First-principles data

Calculations on Nd2Ni12P7 (No. 174) with r²SCAN yield a stiffness matrix element C11 of 295 GPa, a stiffness matrix element C12 of 135 GPa, a stiffness matrix element C13 of 115 GPa, a stiffness matrix element C33 of 269 GPa and a stiffness matrix element C44 of 73.0 GPa.
Calculations on KSb2(PO4)(SO4)2 (No. 2) with r²SCAN yield a stiffness matrix element C11 of 93.1 GPa, a stiffness matrix element C12 of 17.3 GPa, a stiffness matrix element C13 of 24.0 GPa, a stiffness matrix element C22 of 41.5 GPa, a stiffness matrix element C23 of 16.2 GPa and a stiffness matrix element C33 of 47.2 GPa.
Calculations on La2Pt3CuSi4 (No. 115) with r²SCAN yield a stiffness matrix element C11 of 240 GPa, a stiffness matrix element C12 of 74.1 GPa, a stiffness matrix element C13 of 112 GPa, a stiffness matrix element C33 of 218 GPa, a stiffness matrix element C44 of 79.1 GPa and a stiffness matrix element C66 of 44.3 GPa.
With r²SCAN, we obtain for Zr6O (No. 162) a stiffness matrix element C11 of 190 GPa, a stiffness matrix element C12 of 87.2 GPa, a stiffness matrix element C13 of 69.5 GPa, a stiffness matrix element C33 of 211 GPa, a stiffness matrix element C44 of 53.1 GPa and a stiffness matrix element C15 of 12.3 GPa.
Calculations on ScNi5Al7 (No. 44) with r²SCAN yield a stiffness matrix element C44 of 85.8 GPa, a stiffness matrix element C55 of 72.6 GPa and a stiffness matrix element C66 of 83.2 GPa.
Calculations on BaMg2Se3 (No. 71) with r²SCAN+rVV10 yield a stiffness matrix element C11 of 77.3 GPa, a stiffness matrix element C12 of 25.7 GPa, a stiffness matrix element C13 of 33.3 GPa, a stiffness matrix element C22 of 95.0 GPa, a stiffness matrix element C23 of 35.8 GPa and a stiffness matrix element C33 of 100 GPa.
Calculations on Sc(NH3)Br3 (P-1) with r²SCAN+rVV10 yield a stiffness matrix element C11 of 28.4 GPa, a stiffness matrix element C12 of 5.9 GPa, a stiffness matrix element C13 of 8.5 GPa, a stiffness matrix element C22 of 28.5 GPa, a stiffness matrix element C23 of 9.8 GPa and a stiffness matrix element C33 of 29.0 GPa.
With r²SCAN, we obtain for HfRh4Zn2In (No. 123) a stiffness matrix element C11 of 304 GPa, a stiffness matrix element C12 of 116 GPa, a stiffness matrix element C13 of 153 GPa, a stiffness matrix element C33 of 267 GPa, a stiffness matrix element C44 of 96.4 GPa and a stiffness matrix element C66 of 69.3 GPa.
Calculations on TaPtCu (Imm2) with r²SCAN yield a stiffness matrix element C44 of 129 GPa, a stiffness matrix element C55 of 48.9 GPa and a stiffness matrix element C66 of 125 GPa.
With r²SCAN, we obtain for ZnSc6S5 (No. 12) a stiffness matrix element C11 of 173 GPa, a stiffness matrix element C12 of 49.1 GPa, a stiffness matrix element C13 of 63.6 GPa, a stiffness matrix element C22 of 173 GPa, a stiffness matrix element C23 of 64.8 GPa and a stiffness matrix element C33 of 157 GPa.
With r²SCAN+U, we obtain for CrWF6 (R-3) a stiffness matrix element C15 of -13.1 GPa.
With r²SCAN, we obtain for Na2Cu2Si4O11 (No. 2) a stiffness matrix element C44 of 23.6 GPa, a stiffness matrix element C55 of 34.6 GPa, a stiffness matrix element C66 of 50.6 GPa, a stiffness matrix element C14 of 12.9 GPa, a stiffness matrix element C15 of -25.5 GPa and a stiffness matrix element C16 of -3.6 GPa.